DFT results

| Compound | Space group | System | Method | Surface energy [J/m²] |
|---|---|---|---|---|
| VCrB8 | Pmmm | (111) surface, no spin | r²SCAN | 3.05 |
| NaAgMoO₄(010) | Imma | - | r²SCAN | 0.57 |